Calculated properties

TASK run on Mg7ZnO8 (Pmmm), neutral magnesium vacancy (V_{Mg}) (site 2 of 4), simulation box of 32 atoms finished: total magnetization of the cell = 2 μB, largest local spin magnetic moment μ_spin = 0.240 μB